DFT results

According to r2SCAN+D3(BJ), trigonal GeSSe in P3m1 has a theoretical electronic band gap of 0.00 eV. According to PBE, the (100) surface plane of tetragonal As$_2$GaIn$_2$P in I$\bar{4}$m2 (8.4 Å film) has an average nearest-neighbor distance of 2.527 Å, a slab thickness between the outermost nuclei of 6.869 Å and a minimum nearest-neighbour distance of 2.467 Å. At the r2SCAN+rVV10 level, a (100) film of GePt$_2$Si (about 10 Å thick ({110} on the underlying tetragonal axes), with Sn for the outermost Ge) (remark: doubtful) shows a work function φ of 4.40 eV. At the HSE06 level, CsRbAg4I6 in Amm2 shows a theoretical electronic band gap of 3.33 eV.